1. hexagonal ReRu3 (P6_3/mmc): r2SCAN, from the Fermi surface mean plasma energy ħω_p 5.39 eV
2. SrCu2Sn2 (C2/m): r2SCAN+rVV10, from the Fermi surface mean plasma energy ħω_p 4.91 eV